The reaction O-Ni(acac)* + H2O → O-Ni(OH)* + Hacac (co-reactant's ligand exchange; following O-H* + Ni(acac)2 → O-Ni(acac)* + Hacac; the grafted Ni is bonded to one O and one OH of the surface) on hydroxylated (101) surface of α-cristobalite SiO₂, 4.9 OH nm⁻², all single silanols (1.63 nm² cell) was studied in transition-state theory on r2SCAN+rVV10 (remark: this method missed its lab check on barriers; the products lie above the transition state; the saddle may be that of another motion), where its log10 of the rate constant of crossing the barrier in s⁻¹ (from the adsorbed state, 400 °C) equals -0.2.